Calculated properties

r2SCAN meta-GGA gives the recoil ejection of HfF from the surface of rearranged form of bare monoclinic HfO2(001), then modified (O replaced by 2 F: 11.4 per nm²) (kick along the outward normal to the group HfF as a whole with ligands that it shared with its neighbours, which has 2 Hf-O, 4 Hf-F and 1 F-Hf bonds to the surface and whose Hf lies 1.22 Å below the highest atom, 1.06 nm² cell at 0 K) an avg. Bader charge (bonded F neighbors, pre-kick) of -0.75 e, an avg. Bader charge (bonded Hf neighbors, pre-kick) of 2.72 e and an avg. Bader charge (bonded O neighbors, pre-kick) of -1.25 e.